Simulation summary

monoclinic HfO2 (P21/c), Hg on Hf's site, net spin 0 μB at charge 0 and 1 μB at charge -1 / hybrid DFT (HSE06) (remark: a lower electronic state was found; the carrier changes its orbital on the way; one vibration describes it poorly; the host also self-traps holes; such barriers missed their lab check, and real ones can be far lower) / classical hole-capture energy barrier from the crossing of the configuration-coordinate curves, initial charge -1 0.00 eV